DFT-r2SCAN gives the Ta_Ru^{0} defect (next to 8 Ru and 4 Ti) in TiTaRu6 [P4/mmm] (supercell of 32 atoms) a mean outward shift of the defect site's first shell of neighbours of 0.070 Å and a largest shift of a host atom of 0.202 Å. DFT-r2SCAN predicts that the Sb_Al^{0} defect (next to 1 As and 3 Sb) in InAl3As2Sb2 [R3m] (supercell of 32 atoms) has a mean outward shift of the defect site's first shell of neighbours of 0.244 Å and a largest shift of a host atom of 0.257 Å. DFT-r2SCAN predicts that a neutral Mg vacancy in MgB2C2 [Pnnm] (60-atom cell) has a mean outward shift of the defect site's first shell of neighbours of 0.031 Å and a largest shift of a host atom of 0.243 Å. DFT-r2SCAN predicts that a neutral Pd vacancy (site 3 of 3) in Pd3NiGe4 [Pm] (32-atom cell) has a mean outward shift of the defect site's first shell of neighbours of -0.051 Å and a largest shift of a host atom of 0.115 Å. DFT-PBEsol predicts that the V_In^{0} defect (site 5 of 7) in In7AlPAs7 [Pmm2] (supercell of 32 atoms) has a mean outward shift of the defect site's first shell of neighbours of -0.290 Å and a largest shift of a host atom of 0.321 Å. DFT-r2SCAN predicts that the Ge_Au^{0} defect (next to 10 Au and 2 Ge) in Au8Ge [I4/mmm] (supercell of 27 atoms) has a mean outward shift of the defect site's first shell of neighbours of 0.014 Å and a largest shift of a host atom of 0.300 Å. DFT-r2SCAN predicts that the V_Rh^{0} defect (8-fold site) in Hf3Rh4In [R-3m] (supercell of 32 atoms) has a mean outward shift of the defect site's first shell of neighbours of -0.032 Å and a largest shift of a host atom of 0.056 Å. DFT-r2SCAN predicts that a neutral Ta vacancy in Ti5TaAl2C4 [P-3m1] (48-atom cell) has a mean outward shift of the defect site's first shell of neighbours of 0.066 Å and a largest shift of a host atom of 0.087 Å. DFT-r2SCAN gives a neutral Si vacancy in LiTiIrSi [F-43m] (64-atom cell) a mean outward shift of the defect site's first shell of neighbours of -0.008 Å and a largest shift of a host atom of 0.110 Å. DFT-r2SCAN gives a neutral Ca vacancy (site 2 of 2) in Ca4MgS5 [Immm] (30-atom cell) a mean outward shift of the defect site's first shell of neighbours of 0.044 Å and a largest shift of a host atom of 0.118 Å. DFT-r2SCAN gives the V_Fr^{0} defect in Fr2AgInCl6 [Fm-3m] (supercell of 40 atoms) a mean outward shift of the defect site's first shell of neighbours of 0.054 Å and a largest shift of a host atom of 0.054 Å. DFT-r2SCAN gives the V_Te^{0} defect (site 1 of 2) in Sc8Si3Te4Se [R-3m] (supercell of 32 atoms) a mean outward shift of the defect site's first shell of neighbours of -0.044 Å and a largest shift of a host atom of 0.059 Å. DFT-PBEsol gives the V_S^{0} defect in Sr2Fe2OS2F2 [I4/mmm] (supercell of 36 atoms) a mean outward shift of the defect site's first shell of neighbours of 0.059 Å and a largest shift of a host atom of 0.389 Å. DFT-r2SCAN predicts that a neutral Zn-on-Mg antisite (site 2 of 2) in Mg3ZnO4 [C2/c] (32-atom cell) has a mean outward shift of the defect site's first shell of neighbours of 0.023 Å and a largest shift of a host atom of 0.025 Å. DFT-r2SCAN gives the V_O^{0} defect in lanthanum scandate [P-6m2] (supercell of 45 atoms) a mean outward shift of the defect site's first shell of neighbours of 0.108 Å and a largest shift of a host atom of 0.170 Å. DFT-r2SCAN gives a neutral O vacancy (site 1 of 2) in Rb2Zn3O4 [C2/c] (36-atom cell) a mean outward shift of the defect site's first shell of neighbours of -0.159 Å and a largest shift of a host atom of 0.267 Å.